First-principles data

According to BEEF-vdW, a two-dimensional structure of LuH₂Br [R3̄m, no. 166] (2 layers) has a cleaving energy of 0.2 J m-2.

According to PET-OMat-S+D3(BJ) (machine-learned potential), a two-dimensional structure of hafnium vanadium tin sulfide HfVSnS₆ [Cm, no. 8] (1 layer) has a cleaving energy of 0.4 J m-2.

At the HSE06+D3 level, a sheet of Sn3PtS8 [P2/m] (1 layer) shows a cleaving energy of 0.2 J m-2.

At the DFT-LDA level, a two-dimensional structure of GeBi₂Se₄ [R3m, no. 160] (1 layer) shows a cleaving energy of 0.3 J m-2.